crystal; system; theory; remark; quadrupole coupling C_Q of ¹⁷O [MHz]; field-gradient asymmetry η
amorphous InGaZnO4; "O atom (bonded to 1 In, 1 Ga and 1 Zn; 3.04 Å from the defect) at an O vacancy (charge 0; the missing O was bonded to 1 In, 1 Ga and 1 Zn; nearest metals Ga at 1.7 Å, Zn at 1.8 Å, In at 2.4 Å, Zn at 3.2 Å and In at 3.4 Å)"; r²SCAN; "such values missed their lab check; a learned potential made the glass; the sign means little, as η is near 1"; -5.40; 0.91